compound	case	functional	remark	result
gas-phase reaction Al(O)H⁻ → AlH⁻ + O	-	ωB97M-V//ωB97X-D3(BJ)	not checked against measurements	E_diss at 0 K 5.96 eV
H-terminated Ge(100)-(2×1) (one H per dimer atom)	etch step (*Ge)2(*GeH)GeF + H2O(g) → (*Ge)2GeF(OH) + *GeH2 (H2O breaking the Ge-Ge dimer bond), 1.28 nm² cell	RPBE//r2SCAN+rVV10	r2SCAN+rVV10 missed its lab check on barriers	activation energy from the adsorbed state 1.13 eV; barrier height relative to the separated reactants 1.11 eV; reverse barrier height 0.84 eV